Co3TlN in Pm-3m, spins alternating (111) planes by vdW-DF → mean atomic volume 12.3 Å³ per atom
PtRu2Ni in P-6m2 by PET-OMat-S (machine-learned potential) → ΔE$_f$ 0.15 eV per atom
TaWMo$_2$Se$_8$ in P$\bar{6}$m2, no. 187 by DFT (r2SCAN) → near-Fermi-level density of states (DOS, window half-width ≈ 0.4 eV) 0.189 states/eV per atom
distrontium rhodate in I4/mmm, no. 139, at 10 gigapascals by DFT (PBE) → near-Fermi-level density of states (DOS, window half-width ≈ 0.2 eV) 0.533 states/eV per atom, electron spin polarization in an energy window around E$_F$ -13.17 %, largest single-site spin moment (m$_{max}$) 0.317 μ_B
ordered Sn$_{0.5}$Si$_{0.5}$O$_2$ in F$\bar{4}$3m, no. 216 by LAK → mean atomic volume 22.4 Å³ per atom
HfGe$_4$SiN$_8$ in R3m, no. 160, ε$_{biax}$ = +1.6% in the (10$\bar{1}$0) plane, all other strains zero by HSE06@PBE → calculated VBM–CBM gap 2.73 eV
PdNiSi$_2$ in P2$_1$/m, no. 11 by DFT-LDA → near-Fermi-level density of states (DOS, window half-width ≈ 0.2 eV) 0.309 states/eV per atom
RbLi2CuS2 in P-6m2 by DFT (PBEsol) → ρ 3.226 g/cc, average nearest-neighbour interatomic distance 2.760 angstrom, cell parameter a 4.705 angstrom, unit-cell parameter c 6.096 angstrom, avg. NN distance at the Rb site (3 neighbors) 2.716 angstrom
GeSi$_2$N$_4$ in P2$_1$/m, no. 11, biaxially strained by -0.8% in the (001) plane by PET-OMAD-S+D3(BJ) (machine-learned potential) → elastic strain energy 1.791 meV/atom, mean in-plane normal stress in the tension-positive convention -3.299 GPa
Cu$_2$NiAg in R3m, no. 160 by DFT (PBE) → calculated VBM–CBM gap 0.00 eV
Au$_2$PbPSb in Amm2, no. 38 by SevenNet-0 (machine-learned potential) → ΔE$_f$ -0.01 eV per atom
Y2HfZrO7 in Cm by PW91 (remark: doubtful: it includes the strain energy of another functional's geometry) → ΔE$_f$ -3.59 eV per atom